Simulation summary

| compound | space group | case | theory | net magnetization [μB per atom] |
|---|---|---|---|---|
| Co$_{2}$FeMnSi$_{2}$ | P2$_{1}$/c | superlattice period 2 + 2 | DFT-PBEsol | 0.93 |